DFT results

r2SCAN run on NiSi in Pnma, Ge-C pair (Ge on Si's site and C off-centre on a vacant Ni site), MnP type structure, 96-site supercell, 2.39 Å apart, on lattice sites 2.36 Å apart, sharing no host neighbours, C beside 3 Si and 1 Ni finished: minimum C-Si distance = 1.86 Å, distance of the carbon atom from its nominal lattice position = 0.96 Å